Calculated properties

formula, case, functional, ground-state q_Bader(Ge) [e], defect-induced change in the Bader charge on germanium [e]
Ge, "aluminum-nitrogen pair (Al(Ge)–N(Ge)), at the measured lattice, charge 0, atom: Ge with 3 Ge at 2.44 to 2.48 Å and 1 Al at 2.51 Å, 2.5 Å from the defect", r²SCAN, -0.45, -0.45